Within r2SCAN+rVV10, the reaction Ga(CH3)3(g) → Ga(CH3)2* + CH3* (dissociative adsorption; Ga(CH3)2 goes to the As atom and CH3 to the Ga atom) at two bonded surface atoms (bare Ga and bare As) on clean GaAs(111)A-(2×2) surface (periodic surface cell, 1.66 nm²) is found to have a Bader charge of the reacting As atom at the transition state of -0.78 e and a Bader charge of the reacting C atom at the transition state of -0.50 e.
Within r2SCAN+rVV10, the reaction Ga(CH3)2* → GaCH3* + CH3* (decomposition of an adsorbed fragment; the group's CH3 moves to a surface In atom that is bonded to its site, and its Ga atom bonds to a surface As atom that is two bonds from its site) at two bonded surface atoms (In-CH3 and As-Ga(CH3)2) on otherwise bare InAs(110) (periodic surface cell, 1.57 nm²) is found to have a Bader charge of the reacting As atom at the transition state of -0.89 e, a Bader charge of the reacting In atom at the transition state of 0.87 e, a Bader charge of the reacting Ga atom at the transition state of 1.02 e and a Bader charge of the reacting C atom at the transition state of -0.48 e.